{"compound": "Ti3Co4Ge3", "space_group": "Imm2", "method": "r²SCAN", "net moment [μB per atom]": 0.0}